DFT results

Compound & Symmetry & Case & measured & Functional & Remark & Result \\
\hline
GaIn$_{2}$Ba (010) surface & Amm2 & film thickness 10.1 Å & - & r2SCAN meta-GGA & - & E$_{surf}$ 0.5 J/m2 \\
In$_{8}$AuAg$_{3}$ & Ibam & - & - & r2SCAN meta-GGA & - & density of states N(E) averaged over approximately E$_{F}$ ± 0.4 eV 0.346 states/eV per atom \\
GaNi$_{2}$La$_{2}$ & C2/c & - & - & PET-OMat-S (machine-learned potential) & - & bulk modulus K 69 GPa \\
L12 Cu$_{3}$Ag & - & - & - & DFT (PBEsol) & - & heat of formation 0.1 eV atom⁻¹ \\
Pu & Fddd & - & band gap = 0 eV (γ, orthorhombic, metallic, no gap) & HSE06 hybrid DFT & - & computed bandgap 0.0 eV \\
ZnCaBaS$_{3}$ & Cmcm & neutral vacancy on the Zn sublattice, relative to the pure elements, supercell of 36 atoms & - & DFT (PBEsol) & doubtful & energy of formation 3.8 eV \\
NiPt$_{5}$As & Pmmm & - & - & r2SCAN meta-GGA & - & density of states N(E) averaged over approximately E$_{F}$ ± 0.4 eV 0.835 states/eV per atom; largest single-site spin moment (m$_{max}$) 1.160 μB \\
PbBa$_{2}$F$_{6}$ & Immm & - & - & DFT (PBEsol) & - & bulk modulus K 66 GPa \\